Computed values

## orthorhombic Al3CuNi2 (Cmmm)
r2SCAN results
D_calc: 6.000 g/cm³
average nearest-neighbor distance: 2.481 angstrom
unit-cell parameter a: 4.070 angstrom
unit-cell parameter b: 12.22 angstrom
lattice parameter c: 2.914 angstrom
average of the 14 shortest interatomic distances from the Ni site: 2.665 angstrom

## AlAgZn (P-6m2)
r2SCAN results
DOS within ~0.2 eV of EF: 0.369 states/eV per atom

## chalcopyrite SnMgSb2
PBEsol results
hole effective mass mh* harmonically averaged over directions: 0.081 m₀
G_VRH: 15.77 GPa
VRH Young's modulus: 41.74 GPa
elastic constant C11: 52.99 GPa
elastic constant C12: 32.55 GPa

## monoclinic GaIn2Cd3P3Se3 (Cm), under an applied pressure of 1 GPa
HSE06 results
remark: without LO-TO splitting
top zone-centre optical mode: 356 cm⁻¹